Within r2SCAN, the (120) surface plane of HfO2 (Pbcn, #60) is found to have an E_surf of 1.6 J m⁻². In experiments on BiVO4 (pucherite, Pbcn), the density is 6.69 g/cm³. tetragonal scheelite BiVO4 was studied in r2SCAN+rVV10, where its density ρ equals 7.13 g/cm³, its signed distance to the hull of all other phases (positive above) equals -72 meV/atom and its cohesion energy equals 5.32 eV/atom.